DFT results

DFT-LDA gives wurtzite GaN with 8.33% Zn and 8.33% Si on the cation sublattice ((0001) film, -2% biaxial strain, one Ga40Zn4Si4N48 SQS, lowest-barrier unconstrained switching path found, 48 f.u.) (remark: not checked against measurements) a switching barrier E_b of 119.4 meV per formula unit.
HSE06 on r2SCAN+rVV10 geometries gives polar orthorhombic (Pca21) ZrO2 with Zn on 3.12% of the cation sites and compensating vacancies on 1.56% of the O sites ((111) film at -2% biaxial strain, one quasi-random Zr31ZnO63 cell, lowest unconstrained path found for polarization reversal in 32 formula units) (remark: not checked against measurements) a switching barrier E_b of 17.0 meV per formula unit.
r2SCAN meta-GGA gives polar Pca2₁ ZrO2 containing Sc on 12.5% of cation sites together with compensating O-site vacancies on 3.12% of O sites ((001) film, -2% biaxial strain, one Zr28Sc4O62 SQS, lowest-barrier unconstrained switching path found, 32 f.u.) (remark: not checked against measurements; the polar phase is strongly distorted; the path passes a structure below both polar states; its saddle is one of uniform reversal) a switching barrier E_b of 8.7 meV per formula unit.
DFT-LDA gives polar orthorhombic (Pca21) Hf0.5Zr0.5O2 with Tm on 6.25% of the cation sites and compensating vacancies on 1.56% of the O sites (stress-free, one quasi-random Hf15Zr15Tm2O63 cell, lowest unconstrained path found for polarization reversal in 32 formula units) (remark: not checked against measurements) a switching barrier E_b of 33.9 meV per formula unit.
r2SCAN+rVV10 gives wurtzite GaN with In on 8.33% of the cation sites ((0001) film at +1% biaxial strain, one quasi-random Ga44In4N48 cell, uniform polarization reversal through the layered hexagonal structure) (remark: not checked against measurements) a switching barrier E_b of 518.3 meV per formula unit, a relative energy of the reversed state (initial state = 0, dopants not redistributed) of 0.0 meV per formula unit and a P_s = ΔP/2 along the c axis of 127.5 μC/cm².
r2SCAN meta-GGA gives polar Pca2₁ HfO2 containing Ho on 12.5% of cation sites together with compensating O-site vacancies on 3.12% of O sites (stress-free, one Hf28Ho4O62 SQS, homogeneous ferroelectric reversal, oxygen shifting across the cation planes via the Pbcm phase) (remark: not checked against measurements) a switching barrier E_b of 190.0 meV per formula unit, a relative energy of the reversed state (initial state = 0, dopants not redistributed) of 23.2 meV per formula unit and a P_s = ΔP/2 along the c axis of 70.3 μC/cm².
r2SCAN+rVV10 gives wurtzite AlN with 8.33% Mg and 8.33% Si on the cation sublattice ((0001) film, +3% biaxial strain, Al40Mg4Si4N48 SQS cell, homogeneous polarization switching via the h-BN-like structure) (remark: not checked against measurements) a switching barrier E_b of 209.2 meV per formula unit, a relative energy of the reversed state (initial state = 0, dopants not redistributed) of 2.3 meV per formula unit and a P_s = ΔP/2 along the c axis of 121.1 μC/cm².
DFT-LDA gives polar Pca2₁ HfO2 containing La on 6.25% of cation sites together with compensating O-site vacancies on 1.56% of O sites ((111) film, +3% biaxial strain, one Hf30La2O63 SQS, lowest-barrier unconstrained switching path found, 32 f.u.) (remark: not checked against measurements; its saddle is one of uniform reversal) a switching barrier E_b of 33.1 meV per formula unit.
DFT-LDA gives wurtzite ZnO with Se on 8.33% of the anion sites (stress-free, Zn48O44Se4 cell, uniform polarization reversal through the layered hexagonal structure) (remark: not checked against measurements) a switching barrier E_b of 183.8 meV per formula unit, a relative energy of the reversed state (initial state = 0, dopants not redistributed) of 0.0 meV per formula unit and a P_s = ΔP/2 along the c axis of 84.2 μC/cm².
HSE06 on r2SCAN+rVV10 geometries predicts that wurtzite Zn0.67Mg0.33O with Be on 4.17% of the cation sites (stress-free, one quasi-random Zn30Mg16Be2O48 cell, uniform polarization reversal through the layered hexagonal structure) (remark: not checked against measurements) has a switching barrier E_b of 79.6 meV per formula unit.
DFT-LDA predicts that non-centrosymmetric orthorhombic Pca21 ZrO2 with Se on 3.12% of the anion positions (homogeneous switching, Pca2_1 → Pbcm → Pca2_1 with O crossing the cation planes, stress-free Zr32O62Se2 cell) (remark: not checked against measurements) has a switching barrier E_b of 81.8 meV per formula unit, a relative energy of the reversed state (initial state = 0, dopants not redistributed) of 0.2 meV per formula unit and a P_s = ΔP/2 along the c axis of 55.7 μC/cm².
r2SCAN+rVV10 gives wurtzite ZnO with 16.7% Li and 16.7% Ga on the cation sublattice (zero external stress, single Zn32Li8Ga8O48 SQS cell, concerted ferroelectric switching via layered hexagonal geometry) (remark: not checked against measurements) a switching barrier E_b of 72.8 meV per formula unit, a relative energy of the reversed state (initial state = 0, dopants not redistributed) of 3.4 meV per formula unit and a P_s = ΔP/2 along the c axis of 86.3 μC/cm².